RPBE//rev-vdW-DF2 predicts that NO adsorbed on Rh(111) precovered with 1.9 (EtCp) per nm² (1.57 nm² cell) (remark: the same calculation in rev-vdW-DF2 missed its lab check on clean surfaces; the clean surface's cell may differ in width) has a change in adsorption energy from the clean surface (positive if weaker) of 0.01 eV.